Simulation summary

Y3PdIn5 (P-62m)
functional: MACE-MPA-0 (machine-learned potential)
ΔHf: -0.6 eV per atom

Rh4MgCa2As3 (P-4m2), arsenic-site phosphorus (4-fold site), on 1 of 12 sublattice sites
functional: HSEsol
DOS within ~0.4 eV of EF: 0.284 states/eV per atom

B2Si2Ge2AsP (P-4)
functional: PET-OMat-S (machine-learned potential)
mean atomic volume: 17 A^3/atom

AgCu9 (P4/mmm)
functional: PET-OMAD-S (machine-learned potential)
remark: without LO-TO splitting
maximum zone-center phonon frequency (no LO-TO splitting): 250 cm-1

Y3Pt12Sn (P4/mmm), neutral Sn interstitial, 32-atom cell, from the pure elements
functional: HSE06 hybrid DFT
remark: doubtful: it includes the strain energy of another functional's geometry
defect formation enthalpy ΔHf: 2.1 eV

Zr6B2CS3 (100) (C2/m), 7.5 Å slab
functional: r²SCAN+SOC
remark: doubtful
DOS within ~0.2 eV of EF: 0.247 states/eV per atom

MnAl4 (I4/m), (110) surface, 13.2 Å film
functional: PBEsol+DMFT
maximum long-time d-shell magnetic moment in the paramagnetic phase: 2.042 Bohr magnetons
max. d-shell μ_inst: 2.609 Bohr magnetons

gallium niobate (110) (I41md), 4.6 Å slab
functional: HSE06 hybrid DFT
conduction band minimum below the vacuum level: 4.0 eV

VMgO3 (Cmcm), vanadium-site scandium, on 1 of 8 sublattice sites
functional: r2SCAN meta-GGA
net spin magnetisation per cell: 6 Bohr magnetons
maximum local spin moment: 0.776 Bohr magnetons

In3Mg2 (10-11) (R-3m), 11.5 Å slab
functional: DFT (PBEsol)
DOS within ~0.2 eV of EF: 0.414 states/eV per atom

CaSrNI (P-6m2), neutral strontium-site vacancy, calculated in a cell of 32 atoms
functional: DFT (PBEsol)
net spin magnetisation per cell: 2 Bohr magnetons
maximum local spin moment: 0.492 Bohr magnetons

CrLiSe2 (10-10) (P-3m1), 9.5 Å slab
functional: HISS
calculated band-gap energy: 1.3 eV